DFT results

Task: estimate the r²SCAN result for the (010) surface of HfTiN (Cmmm) (terminated by a half layer of Hf over Hf).
Answer: electron work function 3.8 eV